Computed values

- ScAl4As3Se3 in Pmm2: DFT-PBEsol (remark: doubtful) m_e* 0.59 m0
- monoclinic Ni2PtF8 in C2/m: LDA+U (remark: not the ground state; doubtful) m_e* 2.01 m0